| crystal | system | method | remark | dissociation energy for release of a free N atom, E_F = E_VBM of a-In2O3 [eV] | dissociation energy for release of a free N atom, E_F at midgap of a-In2O3 [eV] |
|---|---|---|---|---|---|
| N-decorated O vacancy near the interface of amorphous HfO2 on amorphous In2O3 | a-HfO2 side of interface 1, d = 1.0 Å | HISS | one site in one model; a lower structure may be missing; the defect moves or rebonds away from this site; includes a wider rearrangement of the stack; not checked against measurements | 8.49 | 4.05 |